Be substituting for Se (site 3 of 3) in HfSe3 (space group P21/m) (1 in 24) was studied in rVV10, where its electronic DOS in a window of about ±0.4 eV centered on the Fermi energy equals 0.144 states/eV per atom.